Q: What does r²SCAN-D4//ωB97X-D3(BJ) give for ion-pair production in the gas phase (e + Zr(SiH3)Cl3 → ZrCl3⁺ + SiH3⁻ + e) (remark: not checked against measurements)?
A: The thermodynamic threshold (T = 0 K) is 8.73 eV.

Task: estimate the ωB97M-V//ωB97X-D3(BJ) result for the gas-phase dissociative electron attachment e⁻ + AlMe2(SiMe3) → AlMe2⁻ + SiMe3 (remark: not checked against measurements).
Answer: thermodynamic threshold (T = 0 K) 2.10 eV